DFT results

r²SCAN predicts that a tungsten-on-silicon substitution (site 2 of 3) in orthorhombic BaSi2 (on 1 of 16 sublattice sites) has a net spin moment of the cell of 4 μB and a largest spin moment on one atom of 1.847 μB.
r²SCAN predicts that Ti substituting for Nb in ZrNb3O6 (R-3) (1 in 12) has a net spin moment of the cell of 1 μB and a largest spin moment on one atom of 0.267 μB.